aqueous [Ge(H3SiO4)(OH)4]⁻, trigonal bipyramidal, singlet, ligand bound by 1 O, protonated at O ×3; ligand, in any protonation state: silicate by B3LYP-D4/C-PCM with 12 explicit outer waters => dav(Ge–O_ligand) 1.888 Å, mean bond length ⟨Ge–OH⟩ 1.842 Å, total number of HBs donated to the outer solvating waters 4, count of accepted hydrogen bonds from outer-sphere water 7